Computed values

We ran PW91 on the tetragonal rutile vanadium dioxide (100) surface (11.3 Å thick) and found that its magnetic moment per atom is 0.3 μB per atom.
When the RuPd₂NiGe₂ (001) surface (space group P4̄m2, tetragonal) (19.5 Å thick) is calculated with PBE, the γ_surf is 1.2 J/m2.
We ran PBEsol on the cubic zirconium mononitride (110) surface (8.1 Å thick) (remark: doubtful: it includes the strain energy of another functional's geometry) and found that its γ_surf is 2.9 J/m2.
We ran MACE-MPA-0 (machine-learned potential) on tin replacing indium (Sn_In) in ordered In₀.₅Al₀.₅N (space group I4̄2d, tetragonal) (+1.2% biaxial strain in the (001) plane (indexed on the ordered cell), 1 in 8) and found that its energy of substitution is 0.1 eV.
We ran PBEsol on the Fe₂PtNi (110) surface (space group Pmmm, orthorhombic) (6.4 Å thick) and found that its γ_surf is 2.2 J/m2.
When the Mg₂PCl (112̄0) surface (space group P6̄m2, hexagonal) (9.0 Å thick) is calculated with HSE06@PBE, the valence band maximum below the vacuum level is 5.5 eV.
We ran PBEsol on InGaS3 (space group R3c) and found that its hole conductivity effective mass (directional harmonic mean) is 0.609 m₀, its Voigt–Reuss–Hill shear modulus is 25.96 GPa, its Hill Young's modulus E_H is 70.86 GPa, its single-crystal elastic constant C11 is 142.1 GPa and its single-crystal elastic constant C12 is 82.69 GPa.
When iodine replacing tellurium (I_Te) in HgTe (mercuric telluride) (space group P3₂21, trigonal) (substitution level 1/12) is calculated with PBE, the energy of substitution is 0.0 eV.